Computed values

TM predicts that SnIn2Zr5 (space group I4/mmm) has a density of states within about 0.2 eV of the Fermi level of 0.877 states/eV per atom. r²SCAN+SOC predicts that Pb4Rh6NbTi (space group Cmmm) has a density of states within about 0.4 eV of the Fermi level of 0.717 states/eV per atom. PBEsol predicts that PtRh2Sr2 (space group Immm) has an energy of formation of -0.37 eV per atom. PET-OMat-S (machine-learned potential) predicts that In4B2N4AsP (space group Cm) has a bulk modulus of 114 GPa. PBEsol+SOC gives CuBaSeO6 (space group P312) (using the BaCuTeO6 cell parameters) a calculated band gap of 0.00 eV. HSE06 predicts that wurtzite-stannite HgCu2GeS4 (space group Pmn21) (under an applied pressure of 4 GPa) has a longest distance from Ge to its first shell of neighbours of 2.213 Å and a change in volume of -4.836 %. PET-OMat-S (machine-learned potential) gives MnFe3PtPd (space group Pmm2) a lowest optical phonon at the zone centre (negative if imaginary) of 78.00 cm⁻¹. optB88-vdW predicts that LaCuAl (space group P-6m2) has an energy of formation of -0.32 eV per atom. RPA@PBEsol gives ZrAg3 (space group Pm-3m) (remark: doubtful: it includes the strain energy of another functional's geometry) an energy of formation of 0.19 eV per atom. PBEsol predicts that Cr3V3Sb2 (space group R32) has an energy of formation of -0.08 eV per atom. MACE-MPA-0 (machine-learned potential) gives CrRh2Ge (space group I4/mmm) a bulk modulus of 207 GPa. PBEsol+DMFT gives MnCa2N3 (space group P-1) a largest lasting moment of a d shell in the paramagnet of 0.663 μB, a largest instantaneous moment of a d shell of 1.917 μB and a mass enhancement of the quasiparticles of 1.774. r2SCAN predicts that Pb4CdS5 (space group I4/mmm) (uniaxially strained by +2% along [100]) has a mean electron mass of 0.26 electron masses. PBEsol gives TiSrO3 (space group R3m) an energy relative to the P4mm structure of -0.05 meV/atom. rVV10 gives C5H11NO5 (space group Cc) (under an applied pressure of 4 GPa) a calculated smallest direct gap of 4.708 eV. r²SCAN+rVV10 gives Al2Se5 (space group C2/m) a volume of 25.0 Å³ per atom.